Task: estimate the r2SCAN+SOC result for Se on the As site in Al4AsN2P (P3m1, #156) (1 in 4).
Answer: substitution energy -0.01 eV

Q: What does DFT-r2SCAN give for Na substituting for Pb in PbSe2 (I4/mcm) (1 in 8)?
A: The substitution energy is -0.88 eV.

Task: estimate the rVV10 result for Tl on the In site in AlGa2InP4 (P3m1, #156) (1 in 4) (remark: doubtful: it includes the strain energy of another functional's geometry).
Answer: substitution energy 1.10 eV

Task: estimate the DFT (LDA) result for Mg substituting for Cu in CuHg2GaTe4 (I-4) (1 in 5) (remark: doubtful).
Answer: substitution energy -0.87 eV

Q: What does DFT (LDA) give for P on the S site (site 3 of 3) in GeS5Sc6 (C2/m, #12) (1 in 20) (remark: doubtful: it includes the strain energy of another functional's geometry)?
A: The substitution energy is 1.04 eV.

Task: estimate the r2SCAN+rVV10 result for vanadium on the W site in ordered W0.5Mo0.5Ni (P4/mmm, #123) (1 in 8).
Answer: substitution energy -0.69 eV

Q: What does MACE-MPA-0 (machine-learned potential) give for Ni substituting for Mn (3-fold site) in Mn3ZnC2 (P63/mmc) (1 in 24)?
A: The substitution energy is 0.53 eV.

Q: What does DFT-PBEsol give for S on the Te site in CdHg2Se2Te (Cm, #8) (1 in 6) (remark: doubtful: it includes the strain energy of another functional's geometry)?
A: The substitution energy is -0.23 eV.